Computed values

Crystal & Symmetry & Theory & Remark & Result & experiment \\
\hline
PtS & No. 186 & RPA@r²SCAN & - & ΔEf 0.08 eV per atom & PtS (cooperite, P42/mmc): formation enthalpy -81.6 kJ/mol \\
FeRh4Zn2Sn & No. 123 & MACE-MPA-0 (machine-learned potential) & - & lowest Γ-point phonon frequency excluding acoustic modes (imaginary reported as negative) 93.40 cm⁻¹ & - \\
N & No. 194 & HSE06+D3 & doubtful: two programs disagree under rev-vdW-DF2 & lattice parameter c 7.427 Å & a = 4.04, c = 6.6 Å (hexagonal) \\
NbPtIn & P-62m & WC & - & electronic DOS in a window of about ±0.2 eV centered on the Fermi energy 0.782 states/eV per atom & - \\